First-principles data

tetragonal (P42/nmc) phase of ZrO2 doped with Al on 6.25% of cation sites, with 1.56% of the O sites vacant for charge compensation, ε_xx = ε_yy = +3% referred to the polar phase's (111) plane, this phase's own lowest-energy orientation, one SQS realization, Zr30Al2O63 by r²SCAN (remark: the same calculation in r2SCAN+rVV10 missed its lab check; the tetragonal cell is distorted, and is tetragonal only on average) => orientationally averaged static dielectric constant, clamped cell 38.7, strain-clamped static relative permittivity normal to the film, c axis at about 55° to the normal 29.5, smallest principal value of ε_r^S (static) 19.3, intermediate principal static dielectric constant (strain-clamped) 35.0, maximum principal value of the clamped static dielectric tensor (constant strain) 61.9
Cl-covered Si(001)-2×1, band of the symmetric Si-Cl stretch of Cl bonded to Si (mixed with the Ge-Si stretch of Si bonded to three Cl and Ge; skeletal bend at Si bonded to three Cl and Ge; one mode per cell) at the reacting site after the step SiCl2(g) + Cl* → SiCl3* (at a surface Ge atom next to Si), 2.4 nm² cell by GGA-PBEsol (remark: the product may have lower forms) => average interatomic distance in the bonds that stretch 2.043 Å